We ran DFT (LDA) on tetragonal Co4Ni (I4/m) (remark: doubtful: it includes the strain energy of another functional's geometry) and found that its formation energy is 0.1 eV per atom.